{"formula": "O-site N dopant in low-density a-InGaZnO₄ (5.53 g/cc)", "case": "oxygen position formerly bound to one gallium (1.85 Å) and two zinc atoms (1.87, 1.97 Å)", "xc": "HSE06", "remark": "a learned potential made the glass; not checked against measurements, and a related check on crystals missed; a single hole may be bound too weakly; one site in one model", "defect correlation energy U_eff [eV]": 0.99}
{"formula": "interstitial hydrogen close to the interface of SiO₂ with the (1-100) face of 4H-SiC", "case": "distance to interface 1 = 1.8 Å, in a-SiO₂, CN(O) = 1 at q = +1, CN(O) = 1 at q = -1", "xc": "TASK", "remark": "one site in one model; the H stays a proton, with its electrons on the stack's own atoms; the same calculation in HSE06 missed its lab check", "effective correlation energy U_eff at charge state 0 [eV]": 0.48}